{"formula": "tungsten disilicide (WSi2)", "sg": "P6_3/mmc, #194", "xc": "rev-vdW-DF2", "net moment [μB per atom]": 0.00}
{"formula": "Ti2Fe2Ir2ZnSi", "sg": "R-3m, #166", "xc": "PBEsol", "net moment [μB per atom]": 0.00}
{"formula": "Ti4B4CN", "sg": "R-3m, #166", "xc": "r2SCAN", "net moment [μB per atom]": 0.00}
{"formula": "AgTa3O8", "sg": "Ibam, #72", "xc": "HSE06", "net moment [μB per atom]": 0.00}
{"formula": "stibnite Sb2S3", "sg": "Pnma", "xc": "r2SCAN+rVV10", "net moment [μB per atom]": 0.00}
{"formula": "HfZrO4", "sg": "P-4m2", "xc": "r2SCAN", "net moment [μB per atom]": 0.00}
{"formula": "SnC2NH8I3", "sg": "Pm, #6", "xc": "optB86b-vdW", "net moment [μB per atom]": 0.00}
{"formula": "TaSi2P4", "sg": "R3m", "xc": "optB86b-vdW", "net moment [μB per atom]": 0.00}